First-principles data

(001)-oriented Cu(NO₃)₂ surface in I4₁/a, No. 88; r²SCAN+U+rVV10; ionization energy 7.69 eV
BaNd₂Ir₂H₁₂Te in P-3m1, No. 164; r²SCAN (remark: 4f moments left out); net magnetic moment μ 0.00 μB per atom
Sr₄SiP₄ in P-43n, No. 218; r²SCAN+rVV10; crystallographic density Dx 3.49 g/cc; E_hull (compound itself excluded from the hull) -59 meV/atom; E_coh 4.21 eV per atom
Cu5Ta4O12 in C2/m; r²SCAN; modulus of elasticity in shear 34 GPa; Young's modulus (Y) 93 GPa
Cu₂HgSiSe₄ in Pmn2₁, No. 31; r²SCAN; volume 22.5 Å3/atom
CsNb₁₆V₉Cr₁₂Si₆Bi₂ in P-6m2, No. 187; r²SCAN; E_f -0.19 eV per atom
RhPdAl₂ in R-3m, No. 166; r²SCAN; crystallographic density Dx 7.96 g/cc; E_coh 5.17 eV per atom; electronic density of states at the Fermi level N(EF) 0.488 per eV per atom
(10-10)-oriented D019 Fe₃Sn surface; RPBE; RPBE ΔE_ads(*C) 1.75 eV; RPBE ΔE_ads(*O) -0.02 eV; DFT-RPBE ΔΔE_ads(C − O) 1.77 eV